{"compound": "CeInGa2I6 (cerium indium gallium iodide)", "space_group": "R3", "method": "HSE06 hybrid DFT", "maximum magnitude of the atomic-sphere moment μ(Ce) [Bohr magnetons]": 1.01}